DFT results

- zircon-type hafnium orthosilicate, P–Ti defect pair (P_Si–Ti_Hf), charge -1, spin 1, about Cs symmetry, nucleus: Ti with 7 O at 2.13 to 2.46 Å, part of the defect and with the most spin: r2SCAN on HSE06 geometries (remark: transition-metal guests' couplings missed their lab check; much of the isotropic part may be the PAW potential's error; the orbital term is left out, and may be large; in a test radical the isotropic part was over 25% off the all-electron value) ⁴⁷Ti isotropic hyperfine coupling constant 24.1 MHz
- an α-In2Se3-type monolayer of Ga2Te3, in a form with sixfold metals and the middle anion centred (AbCaB), on its own relaxed lattice: PBEsol (remark: not checked against measurements; the gap closes away from the polar form, so it's sensitive to the k-mesh; the polar form is unstable) total energy minus that of the polar structure 152.26 meV per 5-atom cell
- amorphous indium gallium zinc oxide with an atomic ratio of In:Ga:Zn = 1:4:1, Zn atom (bonded to 4 O; 3.22 Å from the defect) at an O vacancy holding two H (charge +2; as one H on metal and a hydroxyl; the missing O was bonded to 2 Ga and 1 Zn; nearest metals Ga at 1.9 Å, Ga at 2.2 Å, Zn at 2.6 Å, Ga at 3.0 Å and Ga at 3.6 Å): LAK on r2SCAN geometries (remark: such values missed their lab check; a learned potential made the glass; the sign means little, as η is near 1) electric quadrupole interaction constant C_Q(⁶⁷Zn) 19.3 MHz
- ZnInGaO₄ (indium gallium zinc oxide) in R3m, Ga-site La: HSE06 distance between La and its nearest neighbor O in the +2 charge state 2.22 Å, magnitude of the La displacement from its lattice site for defect charge +2 0.36 Å
- amorphous gallium-zinc oxide (5:1 Ga:Zn), Ga atom (bonded to 4 O at 1.80 to 1.90 Å), defect-free, quenched sample 6: LAK on r2SCAN geometries (remark: such values missed their lab check; a learned potential made the glass; the sign means little, as η is near 1) nuclear quadrupole coupling constant C_Q of ⁷¹Ga -11.7 MHz
- ordered Hf₀.₅Zr₀.₅O₂ in Pc, C–La defect pair (C_O–La_Hf), polar orthorhombic phase, Hf and Zr in alternate (001) planes, charge 0, spin 1/2, on the O site with 2 Hf and 2 Zr at a mean 2.19 Å, about C1 symmetry, nucleus: Zr with 7 O at 2.00 to 2.58 Å and 1 C at 2.15 Å, 2.15 Å from the atom with the most spin: DD-PBE0 on HSE06 geometries (remark: this charge is never the stable one) N↑ − N↓ in the atom's Voronoi cell 0.003 electrons
- reaction Zn(C2H5)2* → Zn(C2H5)* + C2H5* on Ir(111) precovered with 1.9 hfac per nm², 1.61 nm² cell, hfac: hexafluoroacetylacetonate: harmonic transition-state theory on r2SCAN+rVV10//rev-vdW-DF2 (remark: the same calculation in rev-vdW-DF2 missed its lab check on clean surfaces' barriers; may be too fast, as any rise to the separated fragments isn't counted; further bonds break past the saddle) 200 °C forward rate constant, log10(k/s⁻¹) 11.8, 300 °C forward rate constant, log10(k/s⁻¹) 11.9, 400 °C forward rate constant, log10(k/s⁻¹) 11.9, base-10 logarithm of the reaction probability per incident gas molecule at 300 °C, if not blocked by the layer 0.0
- Ru(0001) covered by a quarter monolayer of hcp-hollow O in a (2×2) structure, band of the Si-O stretch of O bonded to three Ru and Si (mixed with the symmetric Ru-O stretch of O bonded to three Ru and Si; one mode per cell) at the reacting site after the step SiMe3(NMe2) → SiMe3* + NMe2*, 1.0 nm² cell: rev-vdW-DF2 (remark: not checked against measurements; the product may have lower forms) IR intensity per cell with the field normal to the surface 69 km/mol